DFT results

PbSc2ZrO6 (space group R32) by r2SCAN (remark: doubtful) → mean electron effective mass 0.78 electron masses
InBN2 (space group P3m1) by PBE → mean electron effective mass 0.16 electron masses